DFT results

compound, functional, transition-state O–P bond length for the bond being broken [angstrom], "magnitude of the imaginary vibrational wavenumber at the saddle point, slab kept rigid [cm⁻¹]", net adsorbate charge at the transition state from Bader analysis [e], ZPVE correction to the forward barrier height [eV]
bond scission of adsorbed PFO that gives PF* and O* on iridium (111), rev-vdW-DF2, 2.16, 263, -0.35, -0.05